With PBEsol+D3(BJ), we obtain for AuZn₂Sn₂ in Ccc2, no. 37 a calculated E_gap of 0.00 eV.